CFO* on Mo(110) by optB88-vdW//rev-vdW-DF2 (remark: the same calculation in rev-vdW-DF2 missed its lab check) → formation energy ΔEf with respect to gaseous H2O, CH4, HF and H2 0.73 eV
Ni(CH2CHCH2)Cp adsorbed on Ni/Si-terminated NiSi(010) (axes b < a < c) by rev-vdW-DF2 (remark: this method missed its lab check) → formation energy (against Ni(CH2CHCH2)Cp(g)) -2.14 eV, ΔEf (vs. Ni(s), CH4(g), H2(g)) 7.66 eV
atomic B adsorbed on Ru(10-15) by r2SCAN+rVV10//rev-vdW-DF2 (remark: the same calculation in rev-vdW-DF2 missed its lab check) → ΔEf [BH3(g)/H2(g) reference] -2.04 eV
N on O's site in amorphous InGaZnO4 of low density (5.53 g/cm³), at an O site originally bonded to Ga at 1.88 Å, Zn at 1.96 Å, Zn at 2.03 Å, Zn at 2.12 Å, Fermi level at the conduction band minimum, against ½N2 and ½O2 by hybrid DFT (HSE06) (remark: a learned potential made the glass; not checked against measurements, and a related check on crystals missed; one site in one model) → energy of formation for charge state -1 3.49 eV